formula & symmetry & method & volume [Å³ per atom] \\
\hline
triclinic MgCaP$_2$Te$_3$Se$_3$ & P1, no. 1 & rev-vdW-DF2 & 28.4 \\
Mo2S3Te & Cm & PET-OMat-S+D3(BJ) (machine-learned potential) & 19.1 \\
orthorhombic Ni$_5$Ti & Cmmm, no. 65 & PBEsol & 11.0 \\
MgHg2S3 & Cm & B3PW91 & 25.1 \\